Calculated properties

Calculations on aniline adsorbed on SiOCH model surface of methylated a-SiO2 (2.8 Si-CH3/nm², 1.4 OH/nm²) (1.45 nm² surface unit cell) with r²SCAN+rVV10 (remark: not checked against measurements; one patch of a glass that a learned potential made; the slab may have a lower form) yield an adsorption energy for molecular (undissociated) adsorption, negative if favourable of -0.93 eV.